First-principles data

[r2SCAN] Co2 Fe4 Ni3 Pt1 [Amm2], under 3 GPa pressure: atomic volume = 11.5 Å^3/atom
[SevenNet-0 (machine-learned potential)] Ca5 Cr1 Ni2 O8 [P4/mmm]: atomic volume = 12.5 Å^3/atom